Computed values

Q: What does r2SCAN+rVV10 give for CsSnIBr₂ in #127?
A: The volume is 40.0 Å³/atom.

Q: What does HSE06 hybrid DFT give for LiCN in #62?
A: The computed band gap is 7.32 eV.